Calculated properties

Crystal, Space group, System, Theory, Remark, E_vac − E_CBM [eV], measured
GeO2, -, "(101) slab, about 7 Å thick, with S for the outermost O", DFT (LDA), -, 5.37, -
TlF, -, nanosheet, HSE03, -, 1.88, -
brucite-type H2FeO2, -, "nanosheet, 2 layers", r2SCAN+rVV10, -, 1.03, -
Si2N2O, -, "(010) slab, about 8 Å thick, with Sb for the outermost N", HSE06@PBE, -, 2.36, -
Ti2Se3S, -, nanosheet, DFT (PBEsol), doubtful, 5.79, -
CdZnCl4, "C2/m, #12", "nanosheet, 1 layer", optB88-vdW, -, 4.07, -
GeBiSbTe4, -, nanosheet, LAK, -, 4.17, -
wurtzite CdTe, P63mc, "(10-10) surface, 4.0 Å film", HSE06@PBE, -, 3.45, "CdTe (cubic, F-43m): electron affinity 4.4 eV"
(010)-oriented ScCu3In2O6 surface, "C2/m, #12", 9.8 Å film, r2SCAN+D3(BJ)-ATM, -, 3.48, -
SnBiSbTe4, -, "neutral Te vacancy (VTe) (next to 3 Bi and 3 Sn) in a sheet, 28-atom cell", HSE06@PBE, doubtful, 4.32, -
(010)-oriented AgCuSnSe3 surface, "Cm, #8", 4.1 Å film, DFT (PBEsol), -, 4.53, -
(110)-oriented zinc-blende SiGe surface, "F-43m, #216", "9.8 Å film, hydrogen-capped", PW91, -, 3.49, -